First-principles data

PBEsol predicts that Hf₃Ti₂NbN₆ [Amm2] (uniaxial strain ε = +1.5% along [100]) has a density of electronic states g(E) within roughly 0.4 eV on either side of the Fermi level of 0.377 states/eV per atom, a strain energy of 4.179 meV per atom and an applied uniaxial stress (σ > 0 for tension) of 8.526 GPa.